Simulation summary

| Crystal | Case | Theory | Remark | Transition-state energy relative to the gas-phase reactant [eV] |
|---|---|---|---|---|
| reaction Rh(C2H4)2(acac)* → Rh(CH3C(O)CHC(CH2)O)(C2H4)2* + H* on Rh(211) precovered with 11.2 H per nm² | 1.78 nm² cell, acac: acetylacetonate | r2SCAN+rVV10//rev-vdW-DF2 | the same calculation in rev-vdW-DF2 missed its lab check on clean surfaces' barriers; any barrier to entering the layer is left out; the slab's lower magnetic state isn't used | -2.38 |